- Sc6CSe3S2 in C2/m: r2SCAN mean atomic volume 18.2 Å³ per atom
- PtCuZn in P3m1: r2SCAN mean atomic volume 13.4 Å³ per atom
- C15H19NO2S in P-1: r2SCAN+rVV10 mean atomic volume 8.3 Å³ per atom
- Cu3Au4 in I4/mmm: r2SCAN mean atomic volume 15.0 Å³ per atom
- Ge3P4 in P-43m: r2SCAN mean atomic volume 20.4 Å³ per atom
- Cs3Tb2DyTe6 in C2/m: r2SCAN+rVV10 mean atomic volume 38.9 Å³ per atom
- Gd6RhCl10 in P-1: r2SCAN+rVV10 mean atomic volume 27.9 Å³ per atom
- Ba4Bi3FeO12 in Im-3m: r2SCAN+U mean atomic volume 15.4 Å³ per atom
- Y4CuC2S in P-6m2: r2SCAN mean atomic volume 19.4 Å³ per atom
- RbAgCeCl6 in P-31c: r2SCAN+rVV10 mean atomic volume 32.6 Å³ per atom
- BaIn2ZrCl8 in P2/m: r2SCAN+rVV10 mean atomic volume 31.0 Å³ per atom
- AuRh(SO4)2 in C2/m: r2SCAN mean atomic volume 13.9 Å³ per atom
- HfBi in P213: r2SCAN mean atomic volume 23.9 Å³ per atom
- NaCd2ScCl8 in P2/m: r2SCAN+rVV10 mean atomic volume 24.1 Å³ per atom
- ScNiPdGa in F-43m: r2SCAN mean atomic volume 14.7 Å³ per atom
- V5Cr6Mn in Cmmm: r2SCAN mean atomic volume 12.8 Å³ per atom
- LiMgIrH6 in P-43m: r2SCAN mean atomic volume 8.1 Å³ per atom
- Mg2Pd3Au in Cmmm: r2SCAN mean atomic volume 15.8 Å³ per atom
- Ga(HF2)F2 in C2/c: r2SCAN+rVV10 mean atomic volume 10.2 Å³ per atom
- BaAuF in Cmcm: r2SCAN+rVV10 mean atomic volume 23.9 Å³ per atom
- Ca3Ni2 in Cmmm: r2SCAN mean atomic volume 25.5 Å³ per atom
- BaCuSn2 in Cmmm: r2SCAN mean atomic volume 27.7 Å³ per atom
- LaYO2(CN2) in P3m1: r2SCAN mean atomic volume 15.3 Å³ per atom
- Zr2TaRu5B2 in P4/mbm: r2SCAN mean atomic volume 13.8 Å³ per atom